Compound & Case & Theory & Remark & Intrinsic activation barrier (referenced to the adsorbed reactants) [eV] & ΔE$_{TS}$ vs. isolated reactants [eV] & Activation energy of the reverse reaction [eV] & Overall energy barrier (largest rise from any state to a later one) [eV] \\
\hline
a-SiO$_2$ with a surface fluorine concentration of 4.1 at./nm² & etch step (*O)2SiF2 + CF4(g) → (*O)SiF3 + *OCF3 (CF4 breaking the Si-O back bond), at the Si atom initially bonded to two F (1.56, 1.58 Å) and two O (1.60, 1.61 Å), 1.61 Å bond cleaved, 1.45 nm² surface cell & HSE06-D3(BJ)//r2SCAN+rVV10 with a ωB97M-V cluster correction & r2SCAN+rVV10 missed its lab check on barriers; one patch of a glass that a learned potential made; one site of one small amorphous model; the surface is metastable, as it has a lower form & 3.36 & 3.14 & 2.99 & 3.36 \\